filled β-Mn-type Mo3Pd2N
functional: optB88-vdW
remark: doubtful: it includes the strain energy of another functional's geometry
ΔHf: -0.28 eV/atom

rhombohedral germanium monophosphide (No. 166), ultrathin sheet, 1L
functional: optB86b-vdW
remark: doubtful: it includes the strain energy of another functional's geometry
ΔHf: 0.10 eV/atom

trigonal Cs2SiH6 (No. 164)
functional: DFT-r2SCAN
ΔHf: -0.26 eV/atom

orthorhombic Li9Si2Ge (No. 71)
functional: DFT-r2SCAN
ΔHf: -0.28 eV/atom

monoclinic Sc2Sb2S3Te3 (No. 6)
functional: DFT (LDA)
remark: doubtful: it includes the strain energy of another functional's geometry
ΔHf: -0.91 eV/atom

monoclinic Pt2Pd5 (No. 12)
functional: PET-OMAD-S (machine-learned potential)
ΔHf: -0.03 eV/atom

orthorhombic V3WRu2 (No. 65)
functional: DFT-r2SCAN
ΔHf: -0.28 eV/atom

monoclinic RbAgO2 (No. 15)
functional: MS-B86bl
remark: doubtful: it includes the strain energy of another functional's geometry
ΔHf: -0.64 eV/atom

cubic ScAuZnAl (No. 216)
functional: PET-MAD-S 1.6 (machine-learned potential)
ΔHf: -0.55 eV/atom

half-Heusler MgCuSb
functional: PET-OMat-S (machine-learned potential)
ΔHf: -0.26 eV/atom

cubic barium fluosilicate (No. 225)
functional: SevenNet-0 (machine-learned potential)
ΔHf: -3.45 eV/atom
measured: BaSiF6 (R-3m): formation enthalpy = -2894 kJ/mol (298 K)

orthorhombic AlIn3O4 (No. 38)
functional: rSCAN
ΔHf: -1.86 eV/atom

monoclinic PtSnNb2S8 (No. 6), ultrathin sheet, 1L
functional: DFT-HSE06
remark: doubtful: it includes the strain energy of another functional's geometry
ΔHf: -0.75 eV/atom

trigonal In2GaTeSe2 (No. 156)
functional: PET-OMat-S+D3(BJ) (machine-learned potential)
ΔHf: -0.41 eV/atom

tetragonal Sn4Se5 (No. 87)
functional: PBEsol+D3(BJ)
remark: doubtful: it includes the strain energy of another functional's geometry
ΔHf: -0.40 eV/atom

Al2Se5 (C2/m), sheet, 1 layer
functional: PET-OMAD-S+D3(BJ) (machine-learned potential)
ΔHf: -0.42 eV/atom

hexagonal ScTiIr (No. 189)
functional: vdW-DF3-opt1
remark: doubtful: it includes the strain energy of another functional's geometry
ΔHf: -0.76 eV/atom

SrAuZn3 (I4mm)
functional: PET-OMat-S (machine-learned potential)
ΔHf: -0.40 eV/atom

Ga2AlB2As5 (R3m)
functional: DFT-PBEsol
ΔHf: -0.03 eV/atom

monoclinic GeSi8C (No. 8)
functional: MS0
remark: doubtful: it includes the strain energy of another functional's geometry
ΔHf: 0.14 eV/atom

YAlGeO5 (Pbam)
functional: DFT-HSE06
ΔHf: -2.88 eV/atom

triclinic Sc4Ta2BC3 (No. 1)
functional: DFT-r2SCAN
ΔHf: -0.66 eV/atom

BaMgO2 (P4/nmm)
functional: MACE-MPA-0 (machine-learned potential)
ΔHf: -2.69 eV/atom

La2Ir3Ni (R-3m)
functional: N12
ΔHf: -0.66 eV/atom